Calculated properties

gaseous Cu(nacnac)(SMe2)⁻, doublet, in loosely held pieces, anion of: (dimethyl sulfide)(N,N'-dimethyl-2,4-pentanediiminato)copper by ωB97X-D3(BJ) (remark: the ion is at best metastable) → Cu Hirshfeld charge -0.22 e, spin population (Hirshfeld) of the copper atom 0.74